Calculated properties

compound	symmetry	method	net magnetic moment μ [μ_B/atom]
orthorhombic strontium monogermanide (SrGe)	P212121	DFT-PBEsol	0.00
orthorhombic Os2Mn	Cmcm	DFT-r2SCAN	0.00
cubic Hf3Mg2Se8	P213	r2SCAN+rVV10	0.00
rhombohedral Y2Sc2O6H2Se	R-3m	vdW-DF-cx	0.00
hexagonal Os3Ti2Si	P63/mmc	DFT-r2SCAN	0.00
HfNi6InGa6	R-3m	r2SCAN+rVV10	0.00
hexagonal Bi2InHf4N2	P63/mmc	DFT-r2SCAN	0.00
WZ aluminium arsenide	-	DFT-HSE06	0.00
triclinic ThLa22BaOTe47	P1	DFT-r2SCAN	0.00
monoclinic Be2CuPt	P21	DFT-r2SCAN	0.00
RbTi6Cl7	P3	r2SCAN+rVV10	0.00
SbSeCl	P3m1	r2SCAN+D4	0.00
NZP-type SrTi4P6O24	-	r2SCAN+U	0.00
tetragonal LaBaHOF2	P4/nmm	r2SCAN+rVV10	0.00
triclinic TaTlF8	P-1	DFT-r2SCAN	0.00
CsBaAu2Al	Cmcm	DFT-r2SCAN	0.00
trigonal Hf4Lu2BaS12	P-3	r2SCAN+rVV10	0.00
orthorhombic InPt2Cs2	Ibam	r2SCAN+rVV10	0.00
cubic SnK4S4	P-43n	r2SCAN+rVV10	0.00
trigonal Ti2Pb2Cs2O7	P-3m1	DFT-r2SCAN	0.00
wurtzite aluminium nitride	-	r2SCAN+rVV10	0.00
monoclinic Nb4TiS4	C2/m	DFT-r2SCAN	0.00
cubic ordered In0.875Al0.125P	F-43m	r2SCAN+rVV10	0.00
tetragonal HgAuMn	P4mm	DFT-r2SCAN	0.00